First-principles data

3C-SiC in F-43m, Si-site Pt, 3C polytype, charge 0, spin 1, about Cs symmetry, nucleus: C with 4 Si at 1.88 to 1.89 Å, 4.76 Å from the atom with the most spin, mean of 4 alike, the higher in isotropic coupling's size of 2 such by PBEsol on HSE06 geometries (remark: the ground state is unsure) => isotropic ¹³C hyperfine coupling a 6.21 MHz, axial ¹³C hyperfine coupling b (A∥ = a + 2b) 0.73 MHz, net spin on the atom (in its Voronoi cell) 0.014 electrons